Computed values

gaseous Ta(NtBu)H2⁻ (triplet, anion of: (tert-butylimido)dihydridotantalum) was studied in PBE0-D3(BJ)//ωB97X-D3(BJ) (remark: the singlet is spin-contaminated, so the true gap may differ much; a ground state's spin is unsure), where its Eel(S = 0) − Eel(S = 1) equals 0.09 eV.